Simulation summary

Compound  Theory  Remark  Work of separation (W_sep) [J/m²]
Σ21 (4-21)[11-2] symmetric tilt grain boundary in bcc W  RPBE  not checked against measurements  4.42